Simulation summary

Q: What does DFT-HSE06 give for Si/C co-substituted wurtzite Al0.75Sc0.25N (4.17% of cation sites Si, 4.17% of anion sites C) (zero external stress, random alloy modelled by one Al34Sc12Si2C2N46 SQS, no domain walls) (remark: not checked against measurements)?
A: The elastic constant C11 is 335 GPa, the elastic constant C12 is 150 GPa, the elastic constant C13 is 129 GPa, the elastic constant C33 is 239 GPa and the elastic constant C44 is 110 GPa.

Task: estimate the DFT-PBEsol result for wz-GaN with a cation-site B concentration of 8.33% ((0001) thin film under +2% biaxial strain, one quasirandom Ga44B4N48 supercell, monodomain state) (remark: not checked against measurements).
Answer: elastic constant C11 326 GPa, elastic constant C12 101 GPa, elastic constant C13 89 GPa, elastic constant C33 361 GPa and elastic constant C44 100 GPa

Q: What does DFT (LDA) give for wz-GaN with a cation-site Sc concentration of 16.7% ((0001) thin film under +1% biaxial strain, one quasirandom Ga40Sc8N48 supercell, monodomain state) (remark: not checked against measurements)?
A: The elastic constant C11 is 307 GPa, the elastic constant C12 is 132 GPa, the elastic constant C13 is 115 GPa, the elastic constant C33 is 289 GPa and the elastic constant C44 is 86 GPa.

Q: What does DFT (LDA) give for wurtzite Al0.67Sc0.33N with B on 8.33% of the cation sites ((0001) film at 0% biaxial strain, one quasi-random Al28Sc16B4N48 cell, single domain) (remark: not checked against measurements)?
A: The elastic constant C11 is 300 GPa, the elastic constant C12 is 159 GPa, the elastic constant C13 is 131 GPa, the elastic constant C33 is 177 GPa and the elastic constant C44 is 98 GPa.

Task: estimate the DFT-PBEsol result for polar orthorhombic (Pca21) HfO2 with Ba on 3.12% of the cation sites and compensating vacancies on 1.56% of the O sites ((111) film at +2% biaxial strain, one quasi-random Hf31BaO63 cell, single domain, axis 1 the long one and 3 along the polarization as counted from fluorite) (remark: not checked against measurements).
Answer: elastic constant C11 288 GPa, elastic constant C22 346 GPa, elastic constant C33 350 GPa, elastic constant C23 106 GPa, elastic constant C13 78 GPa and elastic constant C12 102 GPa

Q: What does DFT-HSE06 give for polar orthorhombic (Pca2_1) Hf0.5Zr0.5O2, Y on 6.25% of cation sites, Ge on 3.12% of cation sites, compensating O vacancies on 1.56% of O sites (mechanically free, single Zr15Hf14Y2GeO63 SQS, monodomain, long axis as 1, polarization as 3, sign of P taken from the fluorite reference) (remark: not checked against measurements)?
A: The elastic constant C11 is 318 GPa, the elastic constant C22 is 390 GPa, the elastic constant C33 is 392 GPa, the elastic constant C23 is 127 GPa, the elastic constant C13 is 100 GPa and the elastic constant C12 is 126 GPa.

Task: estimate the r2SCAN+rVV10 result for polar orthorhombic (space group No. 29, Pca2_1) HfO2 containing Mo on 6.25% of cation sites and compensating cation-site vacancies on 3.12% of cation sites (mechanically free, single Hf29Mo2O64 SQS, monodomain, long axis as 1, polarization as 3, sign of P taken from the fluorite reference) (remark: not checked against measurements).
Answer: elastic constant C11 335 GPa, elastic constant C22 366 GPa, elastic constant C33 357 GPa, elastic constant C23 116 GPa, elastic constant C13 93 GPa and elastic constant C12 126 GPa

Task: estimate the DFT (LDA) result for wurtzite GaN with La on 33.3% of the cation sites ((0001) film at 0% biaxial strain, one quasi-random Ga32La16N48 cell, single domain) (remark: not checked against measurements).
Answer: elastic constant C11 165 GPa, elastic constant C12 95 GPa, elastic constant C13 105 GPa, elastic constant C33 215 GPa and elastic constant C44 33 GPa

Task: estimate the DFT-PBEsol result for polar o-HfO2 with 6.25% of the cations replaced by Sc and 1.56% of the O sites left vacant as compensation (coherently strained (001) film, 0% biaxial, disorder represented by one Hf30Sc2O63 quasirandom cell, single ferroelectric domain, 1-axis long, 3-axis parallel to the fluorite-referenced polarization) (remark: not checked against measurements).
Answer: elastic constant C11 378 GPa, elastic constant C22 386 GPa, elastic constant C33 387 GPa, elastic constant C23 130 GPa, elastic constant C13 118 GPa and elastic constant C12 149 GPa

Q: What does DFT-r2SCAN give for polar orthorhombic (Pca21) HfO2 with Gd on 12.5% of the cation sites and compensating vacancies on 3.12% of the O sites ((001) film at 0% biaxial strain, one quasi-random Hf28Gd4O62 cell, single domain, axis 1 the long one and 3 along the polarization as counted from fluorite) (remark: not checked against measurements)?
A: The elastic constant C11 is 333 GPa, the elastic constant C22 is 375 GPa, the elastic constant C33 is 381 GPa, the elastic constant C23 is 130 GPa, the elastic constant C13 is 110 GPa and the elastic constant C12 is 139 GPa.

Task: estimate the DFT (LDA) result for Li and Ti co-doped wurtzite AlN (8.33% and 16.7% of cation sites, respectively) (zero external stress, random alloy modelled by one Al36Ti8Li4N48 SQS, no domain walls) (remark: not checked against measurements).
Answer: elastic constant C11 325 GPa, elastic constant C12 139 GPa, elastic constant C13 122 GPa, elastic constant C33 234 GPa and elastic constant C44 98 GPa

Q: What does r2SCAN+rVV10 give for wz-ZnO with a cation-site Cd concentration of 25% ((0001) thin film under -1% biaxial strain, one quasirandom Zn36Cd12O48 supercell, monodomain state) (remark: not checked against measurements)?
A: The elastic constant C11 is 186 GPa, the elastic constant C12 is 128 GPa, the elastic constant C13 is 117 GPa, the elastic constant C33 is 204 GPa and the elastic constant C44 is 28 GPa.